Computed values

r2SCAN+rVV10//rev-vdW-DF2 run on CCHCHCCCO adsorbed on the Rh(211) surface (remark: the same calculation in rev-vdW-DF2 missed its lab check; the slab's lower magnetic state isn't used) finished: formation energy relative to CH₄(g), H₂O(g) and H₂(g) = 7.29 eV
r2SCAN+rVV10//rev-vdW-DF2 run on WHOCl₃ adsorbed on the W(110) surface (remark: the same calculation in rev-vdW-DF2 missed its lab check; some starts fell apart, so it may be short-lived) finished: E_f (vs. W(s), HCl(g), H₂O(g), H₂(g)) = -5.77 eV
RPBE//rev-vdW-DF2 run on Me-amd adsorbed on Ni-terminated δ-Ni2Si(100) (axes b < a < c), Me-amd: N,N'-dimethylacetamidinate (remark: the same calculation in rev-vdW-DF2 missed its lab check) finished: formation energy relative to CH₄(g), NH₃(g) and H₂(g) = 4.87 eV
HISS run on interstitial carbon close to the interface of SiO₂ with the (112̄0) face of 4H-SiC, 0.9 Å into the amorphous SiO2 from interface 1, bonded to 1 C + 2 Si at charge +2, bonded to 1 C + 2 Si at charge -2, Fermi level at the VBM of 4H-SiC, against graphite (remark: one site in one model; includes a wider rearrangement of the stack; the defect moves or rebonds away from this site; not converged with the cell's size; not checked against measurements) finished: ΔE_f, charge state -2 = 10.54 eV